{"formula": "3C-SiC", "sg": "F-43m", "case": "vacancy of Si, net spin 2 μB at charge 0 and 3 μB at charge -1, in a metastable form at charge 0", "xc": "DFT-HSE06", "remark": "may be a broken-symmetry spin state; such values missed their lab check", "luminescence band width at 0 K for capture of an electron by the defect with charge 0 [eV]": 0.31, "spectral width of the emission at T = 0 K (h⁺ capture, initial q = -1) [eV]": 0.31}
{"formula": "bixbyite In2O3", "sg": "No. 206", "case": "Mo incorporated on the In sublattice, at the In site with 6 O neighbors (average distance 2.19 Å), spin moment 1 μB in the +2 charge state and 2 μB in the +1 charge state, with the +2 charge state in a metastable structure", "xc": "DFT-r2SCAN", "remark": "the host also self-traps holes; such values missed their lab check", "spectral width of the emission at T = 0 K (h⁺ capture, initial q = +1) [eV]": 0.49}
{"formula": "beta-Si3N4", "sg": "No. 176", "case": "Si on the N site, at the N site with 3 Si neighbors (average distance 1.73 Å), spin moment 1 μB in the 0 charge state and 0 μB in the -1 charge state, with the -1 charge state in a metastable structure", "xc": "DFT-HSE06", "remark": "one charge is never the lowest (negative U); such values missed their lab check", "luminescence band width at 0 K for capture of an electron by the defect with charge 0 [eV]": 0.59, "spectral width of the emission at T = 0 K (h⁺ capture, initial q = -1) [eV]": 0.58}
{"formula": "α-GaN", "case": "Ag incorporated on the Ga sublattice, spin state with total moment 2 μB for defect charge 0 and 1 μB for defect charge -1", "xc": "DFT-r2SCAN", "remark": "such values missed their lab check", "luminescence band width at 0 K for capture of an electron by the defect with charge 0 [eV]": 0.34, "spectral width of the emission at T = 0 K (h⁺ capture, initial q = -1) [eV]": 0.32}
{"formula": "m-HfO2", "case": "Zr incorporated on the Hf sublattice neighboring a vacant O site, at the O site with 4 Hf neighbors (average distance 2.20 Å), spin moment 1 μB in the +1 charge state and 0 μB in the 0 charge state, with the +1 charge state in a metastable structure", "xc": "HISS", "remark": "the host also self-traps holes; such values missed their lab check", "spectral width of the emission at T = 0 K (h⁺ capture, initial q = 0) [eV]": 0.50}
{"formula": "zinc-blende SiGe", "case": "Zn interstitial, atomically ordered alloy, net magnetization 0 μB/cell (q = +2), 1 μB/cell (q = +1)", "xc": "HISS", "remark": "such values missed their lab check", "luminescence band width at 0 K for capture of an electron by the defect with charge +2 [eV]": 0.05, "spectral width of the emission at T = 0 K (h⁺ capture, initial q = +1) [eV]": 0.05}
{"formula": "Si-I", "case": "Bi–vacancy pair, spin state with total moment 2 μB for defect charge +1 and 1 μB for defect charge 0", "xc": "DD-r2SCAN", "remark": "the spin is unsure; may be a broken-symmetry spin state; such values missed their lab check", "luminescence band width at 0 K for capture of an electron by the defect with charge +1 [eV]": 0.08, "spectral width of the emission at T = 0 K (h⁺ capture, initial q = 0) [eV]": 0.04}
{"formula": "monoclinic ZrO2", "sg": "No. 14", "case": "Re incorporated on the Zr sublattice, spin state with total moment 1 μB for defect charge +2 and 2 μB for defect charge +1", "xc": "DFT-HSE06", "remark": "such values missed their lab check", "luminescence band width at 0 K for capture of an electron by the defect with charge +2 [eV]": 0.56}
{"formula": "alpha-quartz SiO2", "sg": "P3221", "case": "interstitial Si, net spin 1 μB at charge +3 and 0 μB at charge +2", "xc": "DFT-HSE06", "remark": "one charge is never the lowest (negative U); an unsure charge correction; such values missed their lab check", "luminescence band width at 0 K for capture of an electron by the defect with charge +3 [eV]": 0.67}
{"formula": "C", "sg": "Fd-3m", "case": "Mo on C's site, net spin 2 μB at charge 0 and 1 μB at charge -1", "xc": "DD-r2SCAN", "remark": "such values missed their lab check", "luminescence band width at 0 K for capture of an electron by the defect with charge 0 [eV]": 0.12, "spectral width of the emission at T = 0 K (h⁺ capture, initial q = -1) [eV]": 0.12}
{"formula": "α-Al2O3", "case": "Ru incorporated on the Al sublattice, spin state with total moment 3 μB for defect charge +2 and 2 μB for defect charge +1", "xc": "DFT-HSE06", "remark": "such values missed their lab check", "luminescence band width at 0 K for capture of an electron by the defect with charge +2 [eV]": 0.71}
{"formula": "wurtzite AlN", "case": "Be incorporated on the Al sublattice neighboring a vacant Al site, spin state with total moment 1 μB for defect charge -1 and 0 μB for defect charge -2", "xc": "DFT-HSE06", "remark": "the spin is unsure; may be a broken-symmetry spin state; the pair isn't bound at some charges; such values missed their lab check", "luminescence band width at 0 K for capture of an electron by the defect with charge -1 [eV]": 0.46, "spectral width of the emission at T = 0 K (h⁺ capture, initial q = -2) [eV]": 0.48}
{"formula": "wurtzite ZnO", "sg": "P63mc", "case": "Pd on Zn's site, net spin 2 μB at charge 0 and 1 μB at charge -1", "xc": "DD-r2SCAN", "remark": "such values missed their lab check", "spectral width of the emission at T = 0 K (h⁺ capture, initial q = -1) [eV]": 0.41}
{"formula": "β-Ga2O3", "case": "Tc incorporated on the Ga sublattice, Ga site in a shell of 6 O, mean radius 2.00 Å, charge states +1 and 0 with net moments of 3 μB and 2 μB respectively", "xc": "DD-r2SCAN", "remark": "the host also self-traps holes; such values missed their lab check", "spectral width of the emission at T = 0 K (h⁺ capture, initial q = 0) [eV]": 0.55}
{"formula": "HfSiO4", "sg": "I41/amd", "case": "vacancy of Si, net spin 2 μB at charge 0 and 1 μB at charge -1", "xc": "HISS", "remark": "the same atoms are lower as another defect; such values missed their lab check", "luminescence band width at 0 K for capture of an electron by the defect with charge 0 [eV]": 0.64, "spectral width of the emission at T = 0 K (h⁺ capture, initial q = -1) [eV]": 0.58}
{"formula": "hexagonal La2O3", "sg": "No. 164", "case": "Mn incorporated on the La sublattice, spin state with total moment 1 μB for defect charge +3 and 2 μB for defect charge +2", "xc": "DD-r2SCAN", "remark": "the spin is unsure; may be a broken-symmetry spin state; such values missed their lab check", "luminescence band width at 0 K for capture of an electron by the defect with charge +3 [eV]": 0.47}
{"formula": "HfZrO4", "sg": "No. 7", "case": "vacant O site, at an O site coordinated by 2 Hf and 2 Zr (mean distance 2.19 Å), magnetic moment 1 μB in charge state +1 and 0 μB in charge state 0, metastable configuration in charge state +1", "xc": "HISS", "remark": "the host also self-traps holes; such values missed their lab check", "spectral width of the emission at T = 0 K (h⁺ capture, initial q = 0) [eV]": 0.50}
{"formula": "zinc-blende GaAs", "sg": "No. 216", "case": "vanadium incorporated on the Ga sublattice, spin state with total moment 2 μB for defect charge 0 and 3 μB for defect charge -1", "xc": "DFT-HSE06", "remark": "such values missed their lab check", "spectral width of the emission at T = 0 K (h⁺ capture, initial q = -1) [eV]": 0.12}